Simulation summary

We ran DFT-PBEsol on Zn₆PAs₃ (#166) and found that its density of states at the Fermi energy is 0.183 states/eV per atom.
We ran SevenNet-l3i5 (machine-learned potential) on Pd₂Ni₂GeSi₃ (#6) (+0.5% (001) biaxial strain) and found that its atomic volume is 14.1 Å³/atom.
We ran DFT-PBEsol on Ga₂AlAs₃ (#119) and found that its elastic stiffness coefficient c33 is 108.5 GPa and its elastic stiffness coefficient c44 is 53.47 GPa.
When WMoN₂ (#164) is calculated with DFT (LDA), the electronic density of states near the Fermi level (within about 0.2 eV) is 0.434 states/eV per atom and the mean Fermi speed is 7.415 10⁵ m/s.